{"compound": "Ir4Ni5", "space_group": "I4/mmm", "system": "(110) face, 16.5 Å slab", "method": "HSE03", "DOS near EF (about ±0.2 eV) [states/eV per atom]": 1.081}
{"compound": "Fe2RhAu", "space_group": "I4/mmm", "system": "(100) face, 7.6 Å slab", "method": "DFT (PBEsol)", "DOS near EF (about ±0.2 eV) [states/eV per atom]": 1.048, "spin polarization around the Fermi energy [%]": -54.96, "largest single-site spin moment (m_max) [μB]": 3.041}
{"compound": "Sr2CaMg3", "space_group": "P4/mmm", "system": "(110) face, 5.7 Å slab", "method": "hybrid DFT (HSE06)", "DOS near EF (about ±0.2 eV) [states/eV per atom]": 0.815}
{"compound": "Mg3Ga", "system": "(111) slab, ~12 Å thick, outermost Ga replaced by Y", "method": "hybrid DFT (HSE06)", "DOS near EF (about ±0.2 eV) [states/eV per atom]": 0.575}
{"compound": "Ta3Ni2", "space_group": "I4/mmm", "system": "(110) face, 4.5 Å slab", "method": "hybrid DFT (HSE06)", "DOS near EF (about ±0.2 eV) [states/eV per atom]": 0.799}
{"compound": "CrCo2", "space_group": "Cmcm", "system": "(001) face, 9.8 Å slab", "method": "DFT (r2SCAN)", "remark": "doubtful", "DOS near EF (about ±0.2 eV) [states/eV per atom]": 0.979, "spin polarization around the Fermi energy [%]": -28.40, "largest single-site spin moment (m_max) [μB]": 2.986}
{"compound": "Hf3Ti3Ge2Si", "space_group": "P-62m", "method": "DFT (PBEsol)", "DOS near EF (about ±0.2 eV) [states/eV per atom]": 0.501, "arithmetic mean of the Voigt and Reuss shear moduli [GPa]": 89.97, "modulus of elasticity (Hill average) [GPa]": 224.4, "c11 [GPa]": 270.9, "c12 [GPa]": 78.45, "c13 [GPa]": 109.2}
{"compound": "YFe6Si6", "space_group": "P6/mmm", "system": "(10-11) face, 11.1 Å slab", "method": "DFT (r2SCAN)", "DOS near EF (about ±0.2 eV) [states/eV per atom]": 0.476, "spin polarization around the Fermi energy [%]": -19.84, "largest single-site spin moment (m_max) [μB]": 2.637}
{"compound": "Co2PtSi2", "space_group": "P4/mbm", "system": "(100) face, 6.6 Å slab", "method": "DFT (LDA)", "DOS near EF (about ±0.2 eV) [states/eV per atom]": 0.835, "spin polarization around the Fermi energy [%]": -10.28, "largest single-site spin moment (m_max) [μB]": 0.599}
{"compound": "Hf3Se", "space_group": "Cmcm", "method": "hybrid DFT (HSE06)", "DOS near EF (about ±0.2 eV) [states/eV per atom]": 0.433}
{"compound": "Mg3ZnAl3", "space_group": "P63/m", "system": "(10-10) face, 13.7 Å slab", "method": "hybrid DFT (HSE06)", "DOS near EF (about ±0.2 eV) [states/eV per atom]": 0.317}
{"compound": "Co3NiCu2", "space_group": "P-6m2", "system": "(11-20) face, 3.7 Å slab", "method": "hybrid DFT (HSE06)", "remark": "doubtful: the cells may be in different spin or electronic states, so their differences needn't come from the stated change", "DOS near EF (about ±0.2 eV) [states/eV per atom]": 0.192, "spin polarization around the Fermi energy [%]": 14.79}
{"compound": "Sc2Ti2Sn2O", "space_group": "I4/mmm", "method": "DFT (LDA)", "DOS near EF (about ±0.2 eV) [states/eV per atom]": 0.843}
{"compound": "SrMnSb2", "space_group": "P4/nmm", "system": "(101) face, 12.2 Å slab", "method": "DFT (r2SCAN)", "remark": "not the ground state", "DOS near EF (about ±0.2 eV) [states/eV per atom]": 0.483, "spin polarization around the Fermi energy [%]": 17.26, "largest single-site spin moment (m_max) [μB]": 3.667}
{"compound": "Ge2SnTe4", "space_group": "C2/m", "method": "MS1", "DOS near EF (about ±0.2 eV) [states/eV per atom]": 0.400}
{"compound": "TaV4Ga3", "space_group": "Immm", "system": "(010) face, 10.3 Å slab", "method": "DFT (PBEsol)", "DOS near EF (about ±0.2 eV) [states/eV per atom]": 0.911}